Calculated properties

| crystal | symmetry | case | functional | result |
|---|---|---|---|---|
| CuAl2 | I4/mcm | interstitial S, most stable site, S next to 4 Al | DFT-r2SCAN | S LVM energy (lowest of 3 modes, fixed host) 38 meV; intermediate ħω of the three localized S modes in a rigid host lattice 38 meV; energy of the highest of the three local vibrational modes of S in a frozen host lattice 39 meV |
| RuSi | Pm-3m, No. 221 | diffusion of interstitial S, highest saddle point along the three-dimensional migration path, S adjacent to 3 Si and 2 Ru | DFT-r2SCAN | lower local-mode energy ħω_⊥ of sulfur transverse to the path (frozen host) 60 meV; higher S vibrational frequency ħω normal to the jump path in a rigid host lattice 75 meV |